Calculated properties

When a Eu_Hg center in tetragonal HgBeSe2 (I-42d) (in the growth that favours it most) is calculated with r²SCAN with HSE06 band edges, the E_form at the VBM (q = +1) is 0.62 eV, the E_form at the VBM (q = 0) is 1.15 eV and the E_form at the VBM (q = -1) is 3.73 eV.
When the (111) surface of C15 LaRh2 (Fd-3m) (ending in Rh over La) is calculated with DFT-r2SCAN, the electron work function is 2.92 eV.